formula  case  theory  remark  result
N-vacancy defect near the interface of an amorphous Al2O3 film on amorphous Si3N4  3-coordinated site (all Si) in amorphous Si3N4, 1.8 Å away from interface 2  HSE06 hybrid DFT  one site in one model; this method missed its lab check  (+1/0) charge transition level above the VBM of amorphous Si3N4 2.84 eV; trap depth below the conduction band of amorphous Si3N4, +1/0 transition 1.60 eV; (+1/0) charge transition level above the VBM of amorphous Al2O3 4.98 eV; trap depth below the conduction band of amorphous Al2O3, +1/0 transition 0.46 eV; (0/-1) charge transition level above the VBM of amorphous Si3N4 2.92 eV; trap depth below the conduction band of amorphous Si3N4, 0/-1 transition 1.52 eV
interstitial N atom in the vicinity of the SiO2/Si3N4 interface  d = 5.9 Å from interface 1 into a-Si3N4, bonding: 3 Si (q = +1), 3 Si (q = -1)  r2SCAN meta-GGA  one site in one model; the glass itself may hold the carrier; the defect moves or rebonds away from this site; the same calculation in HSE06 missed its lab check  (+1/0) charge transition level above the VBM of amorphous Si3N4 0.02 eV